Within HISS, an O vacancy with added Cl near the interface of orthorhombic HfO2(100) on amorphous SiO2 (d = 0.7 Å from interface 1, in the o-HfO2 region) (remark: one site in one model; not checked against measurements) is found to have a binding energy (positive if bound) relative to a free Cl atom (charge +1 before and after) of 3.32 eV, a binding energy (positive if bound) relative to a free Cl atom (charge 0 before and after) of 2.55 eV and a binding energy (positive if bound) relative to a free Cl atom (Fermi level at the CBM of orthorhombic HfO2) of 3.26 eV.

Within r2SCAN, an O vacancy with added Cl near the interface of amorphous La2O3 on amorphous SiO2 (1.8 Å into the amorphous La2O3 from interface 1) (remark: one site in one model; a nearby site is lower; a lower state of another sort isn't counted; includes a wider rearrangement of the stack; not checked against measurements) is found to have a binding energy (positive if bound) relative to a free Cl atom (charge +1 before and after) of 5.79 eV.

Within r2SCAN, a Ga dangling bond with N_3 back-bonding and an added Cl, near the Si3N4/Al0.25Ga0.75N interface on the polar faces (0.6 Å into Al0.25Ga0.75N from its metal-face (0001) plane, which forms interface 1 with Si3N4) (remark: one site in one model; the defect moves or rebonds away from this site; the site was built around H, so may be tight; a lower structure may be missing; the passivant also bonds to other atoms; not checked against measurements) is found to have a binding energy (positive if bound) relative to a free Cl atom (Fermi level at the CBM of Al0.25Ga0.75N) of 2.52 eV.